Calculated properties

Calculations on an O atom (bonded to 3 In; 3.29 Å from the defect) at two interstitial H from a split H2 (charge 0; as one H on metal and a hydroxyl; the metals nearest to either H are In at 1.8 Å, Zn at 2.3 Å, In at 2.6 Å, In at 2.8 Å and In at 3.2 Å) in amorphous In-Zn-O with In:Zn = 5:1 with r²SCAN (remark: such values missed their lab check; a learned potential made the glass; the sign means little, as η is near 1) yield a ¹⁷O quadrupole coupling constant (C_Q) of -5.25 MHz and an EFG asymmetry parameter η of 0.98.
With r²SCAN on rescaled PBEsol geometries, we obtain for a freestanding (100) thin film (t = 1.73 nm) of Ni in Fm$\bar{3}$m, No. 225 (10 atomic layers thick, [001] transport direction, T = 300 K) (remark: not checked against measurements; a lower magnetic state may have been missed) a Sharvin conductance per unit width of 34.5 G₀/nm, a ballistic Landauer conductance per cross-sectional area G/A of 1.54 ×10¹⁵ S/m², a conductance per unit cross section relative to bulk in the ballistic limit of 0.915, a CRTA conductivity divided by the bulk value at identical τ of 0.874 and a percentage of ballistic conductance carried by majority-spin electrons of 33 %.
Calculations on an aluminum-on-germanium substitution in Ge$_{4}$SeS$_{3}$ in P$\bar{1}$, No. 2 (ordered alloy, Wyckoff position 2i, CN = 3 (S), d$_{avg}$ = 2.44 Å, Δμ = 0 relative to the pure elements) with HSE (remark: not checked against measurements) yield a formation energy with the Fermi level at midgap of -0.49 eV, an equilibrium charge state for a mid-gap Fermi level of 0.00 e, a formation energy (charge +1, Fermi level at VBM) of -1.28 eV, a formation energy (charge 0, Fermi level at VBM) of -0.49 eV and a formation energy (charge -1, Fermi level at VBM) of 0.34 eV.
With r²SCAN on r²SCAN+rVV10 geometries, we obtain for a surface Si atom (bonded to 3 N, and to S of the adsorbate; 0.3 Å above the adsorbate-free surface's top heavy atom) beside intact adsorbed EtSH on clean β-Si$_{3}$N$_{4}$(10$\bar{1}$0) surface (adsorbed at an areal density of 0.76/nm²) an initial-state Bader charge of Si (no core hole) of 3.00 e and a Bader charge on Si in the core-hole state, including the charge of the hole of 2.77 e.
Calculations on a Zn atom (neighbours O at 1.91, 1.95, 1.99 and 2.03 Å; nearest metal Ga at 2.83 Å; 2.49 Å from the defect) at an O vacancy (charge +2; the missing O was bonded to 2 Ga and 1 Zn; nearest metals Ga at 2.0 Å, Ga at 2.1 Å, Zn at 2.5 Å, Ga at 3.6 Å and Zn at 3.7 Å) in amorphous Ga-Zn oxide (Ga:Zn = 5:1) with r²SCAN (remark: not checked against measurements; a learned potential made the glass; without the cell's charged background, about 0.2 eV higher per unit of positive charge; with the core hole its sign may differ) yield an initial-state Zn 1s core-level binding energy shift relative to the Zn average in the defect-free film of 0.69 eV and a Zn 1s binding energy shift in the initial-state approximation, relative to the same atom without the defect of 0.69 eV.
Calculations on an extra Rb atom in porous organosilicate glass (SiCOH) with two methyl groups to three Si (net charge +1, Fermi energy at midgap, cell average over ground-state sites) with PBEsol on r²SCAN geometries (remark: not checked against measurements; the glass is a bond-switching model) yield an E$_{sol}$ vs. bulk Rb of -1.63 eV and an insertion energy relative to an isolated Rb atom of -2.47 eV.
Calculations on the gas-phase reaction Mo(CO)5 + SiF(OH)(OSiH3)2 → MoH(OSiF(OSiH3)2)(CO)5 (second reactant: a molecular model of a silanol beside a fluoride; surface modeled: silica) with ωB97X-D3(BJ) (remark: the path may end in a higher isomer of the product) yield a zero-point energy difference (products minus reactants) of -4.7 kJ/mol.
Calculations on Ca-Ge codoped zincblende AlN with 4.17% and 4.17% of the cations replaced, respectively (zero pressure, one Al$_{44}$Ca$_{2}$Ge$_{2}$N$_{48}$ SQS) with GGA-PBEsol (remark: not checked against measurements) yield a relative energy with respect to the wurtzite phase of 57.7 meV per formula unit.
Calculations on interstitial B at the Σ3 (112)[1-10] symmetric tilt grain boundary in L12 Al3Sc (solute coverage of 0.61 nm⁻²) with r²SCAN (remark: not checked against measurements) yield a segregation energy from the same sort of site in bulk Al$_{3}$Sc (negative if bound) at the most stable site of -1.20 eV.
With ωB97M-V//ωB97X-D3(BJ), we obtain for gaseous Cu(dmae) (name: (2-dimethylaminoethoxo)copper) (remark: not checked against measurements) an adiabatic ionisation potential (AIP) of 7.10 eV.
With HSE, we obtain for an O vacancy near the interface of SiO2 on the polar faces of 4H-SiC (model 3) (3.2 Å into the amorphous SiO2 from interface 1, the Si face, (0001), of 4H-SiC against SiO2, at a site bonded to 2 Si) (remark: one site in one model; one charge is only metastable; this method missed its lab check) a -1/-2 CTL referenced to the 4H-SiC VBM of 3.58 eV, an E$_{C}$ − ε(-1/-2) of 4H-SiC of -0.44 eV, a thermodynamic charge-state transition energy (-1/-2) measured from the valence band top of amorphous SiO$_{2}$ of 6.19 eV and a conduction band minimum of amorphous SiO$_{2}$ minus the (-1/-2) charge transition level of 1.28 eV.
Calculations on an O vacancy with added F near the interface of amorphous SiO2 on β-Ga2O3(-201) (1.0 Å into the β-Ga2O3 from interface 1) with HSE (remark: one site in one model; not checked against measurements) yield a passivation reaction energy (negative if exothermic) exchanging atoms with F2 molecules (Fermi level at mid-gap of β-Ga2O3) of -4.88 eV and a passivation reaction energy (negative if exothermic) from HF, releasing 1/2 H2 (Fermi level at mid-gap of β-Ga2O3) of -1.98 eV.
With r²SCAN ΔSCF on HSE06 geometries, we obtain for an N atom (bonded to 3 Ga at 1.90 to 1.92 Å and 1 Hf at 2.61 Å; 0.0 Å from the defect's centre; 0.9 Å into the GaN from the interface at the N face (000-1) of GaN) at an N dangling bond (backed by three Ga) (charge -1; 0.9 Å into the GaN from the interface at the N face (000-1) of GaN) in a stack of HfO2 on GaN(0001) (remark: atoms' shifts narrowly missed their lab check; one small model of the interface) an E$_{B}$(N 1s, with defect) − E$_{B}$(N 1s, same atom without defect) of -1.85 eV.
With BEEF-vdW on rev-vdW-DF2 geometries, we obtain for an ordered monolayer of the carboxylic acid C7HF5O2 (R-COOH → RCOO* + ½ H2, R = pentafluorophenyl) on (100) face of bare copper (3.16 molecules/nm², 2 per cell) (remark: this kind of calculation missed its lab check; such changes were mostly too negative) a work function shift relative to the uncoated surface of 0.29 eV.
With HSE06 at r²SCAN's lattice, we obtain for a complex of a hafnium-on-yttrium substitution and an interstitial hydrogen atom in cubic Y$_{2}$O$_{3}$ in Ia$\bar{3}$, No. 206 (charge 0, C1 symmetry, local vibrational mode: the highest of 3) a harmonic wavenumber ν̃ of 1167 1/cm.
Calculations on Sr and Hf co-doped wurtzite GaN (25% and 25% of cation sites, respectively) (zero stress, one Ga$_{24}$Sr$_{12}$Hf$_{12}$N$_{48}$ SQS supercell, coherent switching path through the planar layered-hexagonal structure) with r²SCAN+rVV10 yield a transition-state volume per cation of 28.04 Å³, a c/a at the transition state of 1.263 and a calculated electronic band gap (at the transition state) of 1.43 eV.
Calculations on the (010) 180° domain wall in orthorhombic Pca21 ZrO$_{2}$ (Pbca-type wall, reversed tetragonal mode, unshifted polar layers, under +3% a-axis and 0% b-axis strain) with LDA on r²SCAN+rVV10 geometries (remark: not checked against measurements) yield a domain wall energy per unit area of -7 mJ/m².
With LAK on r²SCAN geometries, we obtain for an O atom (bonded to 1 In and 3 Zn; 2.98 Å from the defect) at interstitial H (charge +1; as a hydroxyl; nearest metals Zn at 2.4 Å, Zn at 2.4 Å, Zn at 2.5 Å, Zn at 2.6 Å and Zn at 2.7 Å) in amorphous In-Zn-O with In:Zn = 1:5 (remark: such values missed their lab check; a learned potential made the glass; includes a lasting rearrangement of the glass) a ¹⁷O quadrupole coupling constant (C_Q) of 2.37 MHz.
Calculations on H$_{2}$O* + O* → 2 OH* on Rh(111) with 11.9 O/nm² precoverage (lateral cell area: 1.01 nm²) with harmonic transition-state theory on r²SCAN+rVV10//rev-vdW-DF2 (remark: the same calculation in rev-vdW-DF2 missed its lab check on clean surfaces' barriers; the layer rearranges into a higher form than its reference, and a lower one may exist; the slab's lower magnetic state isn't used) yield a log10(k$_{f}$/s⁻¹) at 200 °C, per site at unit coverages of 3.6, a log10(k$_{f}$/s⁻¹) at 300 °C, per site at unit coverages of 5.2, a log10(k$_{f}$/s⁻¹) at 400 °C, per site at unit coverages of 6.3 and a log10 of the site-normalized backward rate constant in s⁻¹ at unit coverages, 300 °C of 13.1.
Calculations on the dissociation of adsorbed ZrI into adsorbed Zr and I on the Al-terminated (110) surface of D0₂₃-type ZrAl$_{3}$ with optB88-vdW//rev-vdW-DF2 (remark: this method puts whole depositions too far uphill) yield a reaction energy at infinite separation of the adsorbed species of 0.66 eV.
With rev-vdW-DF2, we obtain for a single Ru adatom on monolayer h-BN under 3% of biaxial tension (remark: the same calculation in r2SCAN+rVV10 missed its lab check on metal adatoms) an adatom adsorption energy, E$_{ads}$ = E(slab+atom) − E(slab) − E(atom) of -1.462 eV.
With r²SCAN, we obtain for an ordered alloy with Se substituting for 1 of 16 Mo atoms in Mo in Im$\bar{3}$m, No. 229 (neutral Mo$_{15}$Se supercell, space group Pm-3m, uniaxial tension along [100], transverse stresses relaxed) a strain energy at 13.3% tensile strain of 194.0 meV/atom, a strain energy at 15% tensile strain of 231.7 meV/atom and a strain energy at 17.5% tensile strain of 281.5 meV/atom.
Calculations on the etch step (*O)2SiF2 + Cl(g) → (*O)SiClF2 + *O• (Cl• breaking the Si-O back bond, from the Si side) on SiO$_{2}$(0001) (α-quartz) bearing 9.7 F nm⁻² (A = 1.44 nm² per surface cell) with r²SCAN+rVV10 yield a r(Si-Cl) at the TS, bond formed of 2.06 Å, a r(Si-O) at the TS, bond broken of 2.11 Å and a ν$_{imag}$ of the transition state (lower bound) of 237 1/cm.
Calculations on a MgO/ZnO superlattice (rock salt, (110) orientation) (2 and 1 cation planes in turn, stress-free, space group Immm, pseudocubic axes a ≤ b, single domain at 0 K and fixed strain) with DFT-LDA (remark: not checked against measurements; r2SCAN+rVV10 misses the rise in permittivity seen in real (Be,Mg)O films) yield a min. principal dielectric constant (static) of 12.2, a middle principal value of the diagonalised static permittivity tensor of 12.7 and a largest eigenvalue of the static dielectric tensor of 13.7.
Calculations on Fe substituting for W next to O substituting for Se in free-standing single-layer 2H-WSe$_{2}$ with r²SCAN+rVV10 yield a thermodynamically stable charge state with the Fermi level at mid-gap of 0.00 e.
Calculations on the band of the O-H stretch of hydrogen-bonded OH bonded to Ga and In (one mode per cell) at the reacting site before the step O-H* + O-AlCl2* → (O)2AlCl* + HCl (earlier: AlCl3 monomer binds at O-H and loses Cl as HCl) on a-InGaZnO$_{4}$ surface at a coverage of 6.9 OH/nm² (A$_{cell}$ = 1.2 nm²) with GGA-PBEsol (remark: not checked against measurements; one small patch, and a learned potential made the glass; other bonds also changed, which the equation doesn't show) yield a per-cell infrared absorption intensity for light polarized normal to the surface of 13 km/mol.
Calculations on SiH$_{3}$Cl adsorbed on the F-precovered Si-terminated C54-TiSi$_{2}$(111) surface (15.4 F/nm²) (lateral cell area: 1.36 nm²) with rev-vdW-DF2 (remark: this method missed its lab check on clean surfaces; the surface itself rearranges; the layer rearranges into a lower form than its reference; the layer has a lower arrangement that the search missed; may include a further rebuilding of the surface) yield an E$_{ad}$ (negative = bound) of -0.26 eV.
With r²SCAN on HSE06 geometries, we obtain for a complex of a copper-on-zinc substitution and a nitrogen-on-oxygen substitution in wurtzite ZnO (spin-1/2 center with charge +3, near-Cs symmetry) (remark: may be spin-contaminated) a sum of Cu atomic spin populations of -0.17 electrons, a sum of N atomic spin populations of 0.84 electrons, a sum of O atomic spin populations of 0.30 electrons and a sum of Zn atomic spin populations of 0.03 electrons.
With PBEsol ΔSCF on r²SCAN+rVV10 geometries, we obtain for a Cl atom (bonded to W, and to Ir of the surface; Cl-W 2.78 Å, Cl-surface Ir 2.38 Å) of intact adsorbed WOCl4 on bare Ir(111) (coverage 0.98 per nm²) (remark: not checked against measurements; partly dissociated, with a bond stretched by over 18%; at best metastable, as a reacted form is lower) a Cl 2p3/2 binding energy shift relative to Cl bonded to W in gas-phase WOCl$_{4}$ (work function of the adsorbate-free surface added) of -2.53 eV.
Calculations on the reaction Mo(PF$_{3}$)$_{6}$(gas) + 2 SiH$_{2}$I$_{2}$(gas) ⟶ MoSi$_{2}$(solid) + 6 PF$_{3}$(gas) + 4 HI(gas) with RPBE//rev-vdW-DF2 (remark: this method missed its lab check, putting depositions too far uphill) yield a Gibbs free energy of reaction at 200 °C and 1 bar partial pressure of each gas of -2.74 eV, a Gibbs free energy of reaction at 300 °C and 1 bar partial pressure of each gas of -3.79 eV and a Gibbs free energy of reaction at 400 °C and 1 bar partial pressure of each gas of -4.83 eV.
With binary-encounter-Bethe (BEB) theory on G0W0 levels//ωB97X-D3(BJ), we obtain for gaseous Ru(N2) (name: (dinitrogen)ruthenium) (remark: not checked against measurements) an electron-impact total ionization cross section (TICS) at 8 eV of 0.378 Å², an electron-impact total ionization cross section (TICS) at 10 eV of 1.70 Å², an electron-impact total ionization cross section (TICS) at 12 eV of 2.93 Å², an electron-impact total ionization cross section (TICS) at 15 eV of 4.42 Å², an electron-impact total ionization cross section (TICS) at 20 eV of 6.72 Å² and an electron-impact total ionization cross section (TICS) at 30 eV of 9.58 Å².
Calculations on the reaction N-AlMe(OiPr)* + NH2 → N-Al(NH2)(OiPr)* + Me (ligand's substitution by a radical; following N-H* + AlMe2(OiPr) → N-AlMe(OiPr)* + CH4; the grafted Al is bonded to one N and one NH2 of the surface) on AlN(10$\bar{1}$0) fully covered by NH$_{2}$ on the top Al sites and H on the top N sites, one per site (lateral cell area of 0.93 nm²) with r²SCAN+rVV10 (remark: not checked against measurements) yield an adsorption energy before reaction, E(adsorbed) − E(separated) of -0.41 eV, a reaction energy ΔE, separated reactants → separated products of -1.24 eV, a ΔE$_{rxn}$ from the separated reactants to the adsorbed products, prior to desorption of -1.47 eV and an energy needed to release the adsorbed product into the gas phase of 0.23 eV.